We ran rigid-ion Morse (force field) on ScZn3AlO6 [R3m] and found that its elastic tensor component C44 is 53.93 GPa, its νH is 0.355, its longitudinal sound speed in the polycrystalline material is 7.202 km s⁻¹, its transverse acoustic velocity vT in polycrystalline form is 3.417 km s⁻¹ and its θD from elastic constants is 514.5 K.
When Mo2IrSi3 [P4/mmm] is calculated with PET-OMat-S (machine-learned potential), the elastic tensor component C44 is 60.72 GPa, the νH is 0.376, the longitudinal sound speed in the polycrystalline material is 5.577 km s⁻¹, the transverse acoustic velocity vT in polycrystalline form is 2.489 km s⁻¹ and the θD from elastic constants is 348.5 K.
When MgHfAg₂ [Fm3̄m] is calculated with PBEsol, the elastic tensor component C44 is 65.82 GPa, the νH is 0.340, the longitudinal sound speed in the polycrystalline material is 4.105 km s⁻¹, the transverse acoustic velocity vT in polycrystalline form is 2.023 km s⁻¹ and the θD from elastic constants is 257.5 K.
We ran SevenNet-0 (machine-learned potential) on MgCu₅ [P6/mmm] and found that its elastic tensor component C44 is 32.46 GPa, its νH is 0.353, its longitudinal sound speed in the polycrystalline material is 4.874 km s⁻¹, its transverse acoustic velocity vT in polycrystalline form is 2.325 km s⁻¹ and its θD from elastic constants is 322.8 K.
When Be3Cd2Zn2Te7 [R3m] is calculated with PET-OMAD-S (machine-learned potential), the elastic tensor component C44 is 20.01 GPa, the νH is 0.299, the longitudinal sound speed in the polycrystalline material is 3.779 km s⁻¹, the transverse acoustic velocity vT in polycrystalline form is 2.025 km s⁻¹ and the θD from elastic constants is 224.2 K.
When K₃InCl₆ [R3̄] is calculated with PET-OMAD-S (machine-learned potential), the elastic tensor component C44 is 5.70 GPa, the νH is 0.343, the longitudinal sound speed in the polycrystalline material is 3.129 km s⁻¹, the transverse acoustic velocity vT in polycrystalline form is 1.530 km s⁻¹ and the θD from elastic constants is 163.9 K.
We ran PET-OMAD-S (machine-learned potential) on Y₂Sc₂CAs₂ [I4/mmm] and found that its elastic tensor component C44 is 25.56 GPa, its νH is 0.276, its longitudinal sound speed in the polycrystalline material is 5.439 km s⁻¹, its transverse acoustic velocity vT in polycrystalline form is 3.026 km s⁻¹ and its θD from elastic constants is 371.8 K.
We ran rev-vdW-DF2 on SnZnTe2 [R3m] and found that its elastic tensor component C44 is 7.24 GPa and its νH is 0.271.
When Rb₂SrIn [P4/mmm] is calculated with PET-OMat-S (machine-learned potential), the elastic tensor component C44 is 6.53 GPa, the νH is 0.258, the longitudinal sound speed in the polycrystalline material is 2.145 km s⁻¹, the transverse acoustic velocity vT in polycrystalline form is 1.226 km s⁻¹ and the θD from elastic constants is 105.8 K.
When ScPtCuZn [F-43m] is calculated with MACE-MPA-0 (machine-learned potential), the elastic tensor component C44 is 53.67 GPa and the νH is 0.427.
We ran PET-OMat-S (machine-learned potential) on YSc₂Pd₃ [P4/mmm] and found that its elastic tensor component C44 is 34.42 GPa, its νH is 0.354, its longitudinal sound speed in the polycrystalline material is 4.501 km s⁻¹, its transverse acoustic velocity vT in polycrystalline form is 2.141 km s⁻¹ and its θD from elastic constants is 267.0 K.
When ZrTi₂RuN₄ [R3m] is calculated with PET-OMAD-S (machine-learned potential), the elastic tensor component C44 is 173.6 GPa, the νH is 0.270, the longitudinal sound speed in the polycrystalline material is 7.893 km s⁻¹, the transverse acoustic velocity vT in polycrystalline form is 4.431 km s⁻¹ and the θD from elastic constants is 683.1 K.